DFT results

[BEEF-vdW on rev-vdW-DF2 geometries] pristine Ni(111), ordered monolayer of the thiol C8H18S (R-SH → RS* + ½ H2, R = octyl), Γ = 5.5 molecules nm⁻², 2/cell (remark: this kind of calculation missed its lab check; such changes were mostly too negative): ΔWF upon coating = -1.63 eV
[r2SCAN+rVV10 on rev-vdW-DF2 geometries] bare wurtzite ZnO(10-10), ordered monolayer of the carboxylic acid C11H5F17O2 (R-COOH → RCOO* + H*, R = 1H,1H,2H,2H-perfluorodecyl, H* on a surface anion), 2.98 molecules per nm², 1 per cell (remark: this kind of calculation missed its lab check; such changes were mostly too negative): coating-induced vacuum level shift without band bending = 0.49 eV
[r2SCAN+rVV10 on rev-vdW-DF2 geometries] bare NiAl(110), ordered monolayer of C6H6O (R-OH → RO* + ½ H2, R = phenyl), 4.33 molecules per nm², 2 per cell (remark: this kind of calculation missed its lab check; such changes were mostly too negative): ΔWF upon coating = -1.45 eV
[rev-vdW-DF2] bare Pt(111), ordered monolayer of the phosphonic acid C7H9O3P (R-PO(OH)2 → RPO3H* + ½ H2, R = benzyl), 5 molecules per nm², 2 per cell (remark: this kind of calculation missed its lab check; such changes were mostly too negative): ΔWF upon coating = -1.92 eV
[r2SCAN+rVV10 on rev-vdW-DF2 geometries] pristine Rh(111), ordered monolayer of the phosphonic acid C4H11O3P (R-PO(OH)2 → RPO3H* + ½ H2, R = butyl), Γ = 4.6 molecules nm⁻², 2/cell (remark: this kind of calculation missed its lab check; such changes were mostly too negative): ΔWF upon coating = -1.47 eV
[BEEF-vdW on rev-vdW-DF2 geometries] pristine Al(111), ordered monolayer of the phosphonic acid C4H11O3P (R-PO(OH)2 → RPO3H* + ½ H2, R = butyl), Γ = 4.15 molecules nm⁻², 2/cell (remark: this kind of calculation missed its lab check; such changes were mostly too negative; a thicker slab binds a little more weakly): ΔWF upon coating = -1.69 eV
[r2SCAN+rVV10 on rev-vdW-DF2 geometries] bare Ir(111), ordered monolayer of the phosphonic acid C8H19O3P (R-PO(OH)2 → RPO3* + H2, R = octyl), 5.24 molecules per nm², 1 per cell (remark: this kind of calculation missed its lab check; such changes were mostly too negative): ΔWF upon coating = -1.94 eV
[BEEF-vdW on rev-vdW-DF2 geometries] unmodified RuAl (110) surface, ordered monolayer of the phosphonic acid C7H9O3P (R-PO(OH)2 → RPO3H* + ½ H2, R = benzyl), Γ = 3.99 molecules nm⁻², 2/cell (remark: this kind of calculation missed its lab check; r2SCAN+rVV10's magnetism here may be an artefact; such changes were mostly too negative): ΔWF upon coating = -1.29 eV
[r2SCAN+rVV10 on rev-vdW-DF2 geometries] uncoated θ-TaN(0001) whose outermost layer is Ta, ordered monolayer of the phosphonic acid C8H19O3P (R-PO(OH)2 → RPO3H* + ½ H2, R = octyl), Γ = 3.84 molecules nm⁻², 2/cell (remark: this kind of calculation missed its lab check; such changes were mostly too negative; a head's P has sunk onto the metal, so it's no plain phosphonate; a packing that reacted further is lower, so the layer may not last; a proton has passed between the heads, so the equation gives their average form): ΔWF upon coating = -2.28 eV
[r2SCAN+rVV10 on rev-vdW-DF2 geometries] α-Al2O3 (surface orientation (1-102), no adsorbates), ordered monolayer of the carboxylic acid C11H5F17O2 (R-COOH → RCOO* + H*, R = 1H,1H,2H,2H-perfluorodecyl, H* on a surface anion), Γ = 3.08 molecules nm⁻², 3/cell (remark: this kind of calculation missed its lab check; such changes were mostly too negative): coating-induced vacuum level shift without band bending = -0.05 eV
[rev-vdW-DF2] adsorbate-free rutile-type SnO2(110), ordered monolayer of the sulfonic acid C18H38O3S (R-SO3H → RSO3* + H*, R = octadecyl, H* on a surface anion), Γ = 4.66 molecules nm⁻², 2/cell (remark: this kind of calculation missed its lab check; sensitive to the slab's thickness; such changes were mostly too negative; not every molecule is bonded to the surface): coating-induced vacuum level shift without band bending = -1.26 eV